zinc-blende CdSe by r²SCAN+rVV10, from the elastic constants → polycrystalline longitudinal sound velocity 3.62 km/s, transverse elastic wave velocity vt of the polycrystalline material 1.61 km/s, θD from the elastic constants Cij 175 K; vs measured: CdSe (P63mc): longitudinal speed of sound = 3.86 km/s (single crystal, 300 K, piezoelectrically active mode), transverse speed of sound = 1.59 km/s, Debye temperature = 181.7 K (at 0 K)
BeF₄Pd (I4̄, tetragonal) by r²SCAN, from the elastic constants → polycrystalline longitudinal sound velocity 3.92 km/s, transverse elastic wave velocity vt of the polycrystalline material 2.37 km/s, θD from the elastic constants Cij 313 K
Li2UO4 (C2/m) by r²SCAN, from the elastic constants → polycrystalline longitudinal sound velocity 4.42 km/s, transverse elastic wave velocity vt of the polycrystalline material 2.53 km/s, θD from the elastic constants Cij 337 K
BiO₄Sc (Cmmm, orthorhombic) by r²SCAN, from the elastic constants → polycrystalline longitudinal sound velocity 6.31 km/s, transverse elastic wave velocity vt of the polycrystalline material 3.41 km/s, θD from the elastic constants Cij 469 K
Cu₂LiS₄V (Fmm2, orthorhombic) by r²SCAN, from the elastic constants → polycrystalline longitudinal sound velocity 3.88 km/s, transverse elastic wave velocity vt of the polycrystalline material 2.15 km/s, θD from the elastic constants Cij 234 K
AgNaO₂ (Pnma, orthorhombic) by r²SCAN+rVV10, from the elastic constants → polycrystalline longitudinal sound velocity 4.60 km/s, transverse elastic wave velocity vt of the polycrystalline material 2.49 km/s, θD from the elastic constants Cij 342 K
B₄DyW (Pbam, orthorhombic) by r²SCAN, from the elastic constants → polycrystalline longitudinal sound velocity 7.07 km/s, transverse elastic wave velocity vt of the polycrystalline material 4.52 km/s, θD from the elastic constants Cij 673 K
ferroelectric orthorhombic O₂Zr by r²SCAN, from the elastic constants → polycrystalline longitudinal sound velocity 7.62 km/s, transverse elastic wave velocity vt of the polycrystalline material 4.22 km/s, θD from the elastic constants Cij 620 K; vs measured: O2Zr (phase not stated): longitudinal speed of sound = 7020 m/s (ceramic, sample density 5.70 g/cm3), transverse speed of sound = 3660 m/s (ceramic, sample density 5.70 g/cm3)
Br₃Li₂Na (P3̄m1, trigonal) by r²SCAN, from the elastic constants → polycrystalline longitudinal sound velocity 3.70 km/s, transverse elastic wave velocity vt of the polycrystalline material 2.15 km/s, θD from the elastic constants Cij 251 K
B₈Ba₃S₁₆Sr (P422, tetragonal) by r²SCAN, from the elastic constants → polycrystalline longitudinal sound velocity 5.01 km/s, transverse elastic wave velocity vt of the polycrystalline material 2.80 km/s, θD from the elastic constants Cij 324 K
Lu₆Os₃Y (P4/mmm, tetragonal) by r²SCAN, from the elastic constants → polycrystalline longitudinal sound velocity 3.25 km/s, transverse elastic wave velocity vt of the polycrystalline material 1.83 km/s, θD from the elastic constants Cij 205 K
Cu2SiS3 (Imm2) by r²SCAN, from the elastic constants → polycrystalline longitudinal sound velocity 5.92 km/s, transverse elastic wave velocity vt of the polycrystalline material 3.10 km/s, θD from the elastic constants Cij 394 K